Simulation summary

compound, functional, C-H distance in the transition state (breaking bond) [Å], magnitude of the transition state's imaginary frequency (rigid slab) [cm-1], net Bader charge on the adsorbate in the transition state [e], zero-point correction to the forward barrier [eV]
the reaction cyclo[C(CHCH)CCHCHCHCH]* → cyclo[C(CCH)CCHCHCHCH]* + H* on Ru(10-15), rev-vdW-DF2, 1.57, 829, -1.20, -0.12